{"compound": "hydroxylated (0001) surface of wurtzite ZnO, bearing 5.6 bridging OH per nm², after uptake of 7.4 HF per nm²", "system": "lateral cell area of 1.08 nm²", "method": "r2SCAN+rVV10", "remark": "a rebuilt layer, which a real surface needn't reach; the polar slab has an unscreened field", "highest occupied level of the slab's upper half (relative to vacuum) [eV]": -6.07, "lowest unoccupied level of the slab's upper half (relative to vacuum) [eV]": -4.34}
{"compound": "β-Si₃N₄(0001) with a NH₂ coverage of 6.0 nm⁻² and a NH coverage of 6.0 nm⁻²", "system": "etch step (*N)2(*NH)SiF + HCOOH(g) → (*N)2SiF(OCHO)···*NH2 (HCOOH adding across the Si-N back bond (to *NH)), lateral cell area of 1.50 nm²", "method": "ωB97M-V//r2SCAN+rVV10", "remark": "not checked against measurements", "adsorption energy before reaction (negative if bound) [eV]": -0.61, "reaction energy (from the separated reactants to the product) [eV]": 0.48, "reaction energy (from the separated reactants to the product, at the best site found) [eV]": 0.44}
{"compound": "SiOCH model surface of methylated a-SiO₂ (2.8 Si-CH₃/nm², 1.4 OH/nm²)", "system": "inhibitor layer of butanoic acid (bound by nPrCOOH + OH* → C4H7O2* + H2O), lateral cell area: 1.45 nm²", "method": "HSE06-D3(BJ)//r2SCAN+rVV10", "remark": "r2SCAN+rVV10 missed its lab check on layers' densities and losses; another form might fill its gaps; one patch of a glass that a learned potential made; the slab may have a lower form", "saturation coverage (until sites run out or further molecules gain over 0.6 eV less than the first) [molecules per nm²]": 0.7}
{"compound": "tetragonal (P42/nmc) ZrO2 with Y on 12.5% of the cation sites and compensating vacancies on 3.12% of the O sites", "system": "clamped to the polar phase's (001) plane at +2% biaxial strain, in its own lowest orientation, one quasi-random Zr28Y4O62 cell", "method": "DFT-r2SCAN", "remark": "not checked against measurements; the tetragonal cell is distorted, and is tetragonal only on average", "shortest edge of the pseudocubic cell [Å]": 5.098, "middle edge of the pseudocubic cell [Å]": 5.215, "longest edge of the pseudocubic cell [Å]": 5.404}
{"compound": "amorphous Al2O3 with 7.2 OH per nm²", "system": "etch step *Al + *OH + HCl(g) → *Al-Cl + H2O(g) (HCl turning OH into H2O), 1.11 nm² cell", "method": "r2SCAN+rVV10", "remark": "one patch of a glass that a learned potential made; the saddle covers only a later part of the step; the surface is metastable, as it has a lower form", "Al-Cl distance at the transition state (a bond that the reaction forms) [Å]": 2.80, "O-H distance at the transition state (a bond that the reaction forms) [Å]": 1.04, "Cl-H distance at the transition state (a bond that the reaction breaks) [Å]": 1.87, "O-Al distance at the transition state (a bond that the reaction breaks) [Å]": 1.87, "lower bound on the transition state's imaginary frequency [cm-1]": 126}
{"compound": "gaseous BrF5", "system": "name: bromine pentafluoride", "method": "ωB97X-D3(BJ)", "Hirshfeld charge on the Br atom [e]": 0.81, "least positive Hirshfeld charge on one F atom [e]": -0.18, "most positive Hirshfeld charge on one F atom [e]": -0.09}
{"compound": "gaseous Mo(OH)4", "system": "name: tetrahydroxomolybdenum", "method": "ωB97M-V//ωB97X-D3(BJ)", "remark": "not checked against measurements; a ground state's spin is unsure", "adiabatic electron affinity [eV]": 0.86, "anion vertical detachment energy [eV]": 2.27}
{"compound": "surface reaction Al(CH₃CH(CH₂)CH₃)(ads) + H(ads) → Al(ads) + CH₃CH(CH₃)CH₃(ads) on NiAl(110) with Al/Ni termination", "method": "optB88-vdW//rev-vdW-DF2", "remark": "the same calculation in rev-vdW-DF2 missed its lab check", "activation barrier from the separately adsorbed reactants [eV]": 1.76}